Calculated properties

r2SCAN meta-GGA gives manganese diselenide(001) surface [Pa-3] (t_film = 11.6 Å) (remark: not the ground state; doubtful) an E_vac − E_F of 4.8 eV.

WC predicts that a Ti-for-Nb substitution (Ti_{Nb}) in niobium phosphide [I41md] (substituted fraction x = 1/18) (remark: doubtful: it includes the strain energy of another functional's geometry) has a substitutional energy of -0.1 eV.

PBEsol+D3 gives InAl2As3 [P3m1] a theoretical largest gap near E_F of 0.810 eV and a theoretical occupied-unoccupied gap of 0.810 eV.

GGA-PBE predicts that a neutral interstitial Li atom (Li_{i}) in ordered Ba0.5Sr0.5HfO3 [Cmmm] (30-atom supercell) has a largest displacement of a host atom of 0.387 Å.